Computed values

We ran WC on cubic BaCl₂ (+0.5% uniaxial strain along [001]) (remark: doubtful) and found that its CBM effective mass is 0.94 m₀.